DFT results

| formula | symmetry | functional | d$_{NN}$(Pd–Ga) [Å] | first-neighbor distance r(Ga–Ga) [Å] | d$_{NN}$(La–Pd) [Å] |
|---|---|---|---|---|---|
| La-Pd-Ga compound La$_2$Pd$_2$Ga$_3$ | C2/m | r2SCAN | 2.65 | 2.67 | 2.98 |